| Crystal | System | Functional | Remark | Result |
|---|---|---|---|---|
| a parallel bilayer of WSe2 midway between AbA BcB and AbA CaC stacking | sites lettered from the bottom, anions in capitals | optB86b-vdW | not checked against measurements; sensitive to the choice of valence shells | relative energy with respect to AbA BcB stacking 15.81 meV per unit cell; spacing of the atomic planes bounding the van der Waals gap 3.313 Å |
| parallel bilayer of H-MoTe2 in AbA AbA stacking | at +4% biaxial strain, sites lettered from the bottom, anions in capitals | HSE06-D3(BJ) on r2SCAN+rVV10 geometries | not checked against measurements; sensitive to the layer spacing, which this method didn't relax | relative energy with respect to AbA BcB stacking 205.90 meV per unit cell |
| a parallel bilayer of WS2 in AbA AbA stacking | sites lettered from the bottom, anions in capitals | optB86b-vdW | not checked against measurements; sensitive to the choice of valence shells | relative energy with respect to AbA BcB stacking 65.86 meV per unit cell; spacing of the atomic planes bounding the van der Waals gap 3.653 Å |
| a parallel bilayer of MoSe2 midway between AbA BcB and AbA CaC stacking | at -4% biaxial strain, sites lettered from the bottom, anions in capitals | r2SCAN+rVV10 | not checked against measurements | relative energy with respect to AbA BcB stacking 12.37 meV per unit cell; spacing of the atomic planes bounding the van der Waals gap 3.430 Å |
| bilayer of WSSe (Se-W-S from the bottom) on MoSSe (Se-Mo-S from the bottom) in AbA CaC stacking | sites lettered from the bottom, anions in capitals, strained to a common lattice | r2SCAN+rVV10 | not checked against measurements | relative energy with respect to AbA BcB stacking -6.68 meV per unit cell; spacing of the atomic planes bounding the van der Waals gap 3.163 Å; electrostatic potential offset between vacuum plateaus (top minus bottom) -1287.2 mV; interlayer shear mode (SM) frequency for rigid layers 17.9 cm⁻¹; interlayer breathing frequency ω$_{LB}$ in the rigid-layer model 29.7 cm⁻¹; interlayer electron transfer (bottom to top) -5.32 ×10¹² cm⁻² |
| bilayer of MoSSe (Se-Mo-S from the bottom) on WSe2 midway between AbA BcB and AbA CaC stacking | sites lettered from the bottom, anions in capitals, strained to a common lattice | r2SCAN+rVV10 | not checked against measurements | relative energy with respect to AbA BcB stacking 14.13 meV per unit cell; spacing of the atomic planes bounding the van der Waals gap 3.398 Å; electrostatic potential offset between vacuum plateaus (top minus bottom) -757.1 mV |
| a parallel bilayer of MoS2 with its upper layer shifted 5/12 of the cell's long diagonal from AbA AbA stacking | at -2% biaxial strain, sites lettered from the bottom, anions in capitals, AbA BcB is at 1/3 | r2SCAN+rVV10 | not checked against measurements | relative energy with respect to AbA BcB stacking 7.55 meV per unit cell; spacing of the atomic planes bounding the van der Waals gap 3.198 Å; electrostatic potential offset between vacuum plateaus (top minus bottom) -30.8 mV |